DFT (r2SCAN) run on rhombohedral Au4MgCa2Sr (#166) finished: volume = 23.6 Å³/atom
DFT (r2SCAN) run on orthorhombic FeCa3N3 (#63), (001)-oriented surface, 12.4 Å film finished: ionization potential = 2.99 eV